Simulation summary

a mean-field microkinetic model on r2SCAN+rVV10//rev-vdW-DF2 (worse than guessing on published processes) run on thermal ALD of Pt on Pt(111) from Pt(CH3)3Cp, then NH3, then H2, doses: 10 Pa for 2 s then 100 Pa for 10 s then 100 Pa for 10 s, with 5 s purges (remark: this model missed its lab check; the precursor already loosens a ligand as it lands; the model has no sink for the precursor's carbon, so any that stays limits growth; self-limited growth) finished: net Pt deposition per ALD cycle at 300 °C = 0.69 atoms/nm², net Pt deposition per ALD cycle at 400 °C = 2.2 atoms/nm²